According to r2SCAN on r2SCAN+rVV10 geometries, a surface Hf atom (bonded to 6 O, and to O of the adsorbate; 3.0 Å below the adsorbate-free surface's top heavy atom) beside intact adsorbed MeOH on amorphous HfO2 bearing 6.7 OH groups per square nanometer (coverage 0.84 per nm²) (remark: one small patch, and a learned potential made the glass) has a Bader charge of Hf (ground state) of 2.67 e and a Bader charge of Hf (with the core hole, counting its charge) of 2.82 e.